Within r²SCAN+rVV10, a surface Ir atom (bonded to 9 Ir, and to C and Al of the adsorbate; 0.2 Å above the adsorbate-free surface's top heavy atom) beside intact adsorbed AlMeCl2 on clean (111) surface of iridium (coverage 0.98 per nm²) is found to have a shortest Ir-Ir bond distance of 2.69 Å, a longest Ir–Ir bond of 2.84 Å, a length of the Ir-C bond to the adsorbed species of 2.18 Å and a length of the Ir-Al bond to the adsorbed species of 2.54 Å.